Simulation summary

InGaZnO₄ in the amorphous state, O atom (bonded to 2 In, 1 Ga and 1 Zn; 3.27 Å from the defect) at an O vacancy (charge +2; the missing O was bonded to 3 In and 1 Ga; nearest metals In at 2.1 Å, Ga at 2.3 Å, In at 2.5 Å, In at 3.0 Å and Ga at 3.3 Å)
functional: LAK on r2SCAN geometries
remark: such values missed their lab check; a learned potential made the glass; includes a lasting rearrangement of the glass
quadrupole coupling C_Q of ¹⁷O: 1.29 MHz